DFT results

Formula	Space group	Case	Functional	Result	measured
ScZr2MgN	P4/mmm	+2.4% biaxial strain in the (001) plane, other dimensions held	HISS	DOS within ~0.2 eV of E_F 0.390 states/eV per atom; energy relative to the unstrained structure 21.03 meV per atom; mean in-plane stress σ_∥ (positive = tensile) 7.244 GPa	-
TiSiC2	P3m1	-3% uniaxial strain along [0001]	HSE06 hybrid DFT	average transverse strain 0.769 %	-
Rb2GeSeTe	P21/m	-	DD-RSH-CAM	calculated electronic band gap 1.82 eV	-
Nb5WC3	P3m1	-	DFT (PBEsol)	heat of formation -0.49 eV atom⁻¹	-
Mg2Pb3S5	R-3m	-	DFT-LDA	calculated lowest direct bandgap 0.605 eV	-
Sc4As3Se	Pm-3m	-	BEEF-vdW	Poisson's ratio ν_H in the Hill approximation 0.225; longitudinal sound velocity v_l (polycrystalline) 5.661 km s⁻¹; polycrystalline transverse sound velocity 3.371 km s⁻¹; Debye temperature from elastic constants 404.4 K	-
SiC (silicon carbide)	C2/m	-3.6% uniaxial strain along [100], other dimensions held	HSE06 hybrid DFT	calculated lowest direct bandgap 1.347 eV; energy relative to the unstrained structure 21.16 meV per atom; stress along the uniaxial loading direction (positive for tension) -17.93 GPa	unstrained SiC (3C, F-43m): smallest direct gap = 6.0 eV (298 K)
V5Mo	P-3m1	-1.2% biaxial strain in the (0001) plane	HSE06 hybrid DFT	DOS within ~0.2 eV of E_F 0.911 states/eV per atom; energy relative to the unstrained structure 3.295 meV per atom; mean in-plane stress σ_∥ (positive = tensile) -3.374 GPa	-